According to SevenNet-l3i5 (machine-learned potential), LaCuZnGe2 (I-4m2) has a formation enthalpy of -0.53 eV per atom. At the HSE06 level, tetragonal Au3Mn2Mg (P4/mmm) (remark: not the ground state) shows a formation enthalpy of -0.45 eV per atom. According to PBEsol, tetragonal In2BP3 (I-4m2) has a formation enthalpy of 0.06 eV per atom. At the TM level, rhombohedral CuAuBa2 (R3m) (remark: doubtful: it includes the strain energy of another functional's geometry) shows a formation enthalpy of -0.25 eV per atom. According to PBEsol, La2Ru2GeSi (P4mm) has a formation enthalpy of -0.75 eV per atom. At the PET-OMAD-S+D3(BJ) (machine-learned potential) level, KRbNa2S2 (P4mm) shows a formation enthalpy of -1.23 eV per atom. At the HSE06 level, tetragonal Cu2HfSc (I4/mmm) (remark: doubtful: it includes the strain energy of another functional's geometry) shows a formation enthalpy of -0.14 eV per atom. At the r2SCAN-L level, trigonal Mo2ZrSiC4 (P3m1) (remark: doubtful: it includes the strain energy of another functional's geometry) shows a formation enthalpy of 0.03 eV per atom. According to OFR2, tetragonal GaAl2Zr (I4/mmm) has a formation enthalpy of -0.51 eV per atom. According to r2SCAN, orthorhombic Cu2CaSiS2Se2 (Fmm2) has a formation enthalpy of -0.92 eV per atom. At the PBEsol+D3 level, CrVO4-type InPO4 (Cmcm) (remark: doubtful: it relaxed to a cell whose proportions differ from the given one's by over 8%) shows a formation enthalpy of -2.09 eV per atom. According to LAK, Al4N3P (Pm) (remark: doubtful: it includes the strain energy of another functional's geometry) has a formation enthalpy of -1.13 eV per atom. According to HSE06, Pt8AgAu (P2/m) has a formation enthalpy of -0.01 eV per atom. At the r2SCAN level, RuSi2 (P4/mmm) shows a formation enthalpy of -0.41 eV per atom. Experiment gives RuSi2 (phase not stated) a formation enthalpy of -16 kcal/mol, or -0.231 eV/atom (298 K). According to r2SCAN+SOC, K4SiCN4 (C2/m) (remark: doubtful: it includes the strain energy of another functional's geometry) has a formation enthalpy of -0.40 eV per atom. According to HSE06, Sc2Ag3 (I4/mmm) has a formation enthalpy of -0.28 eV per atom.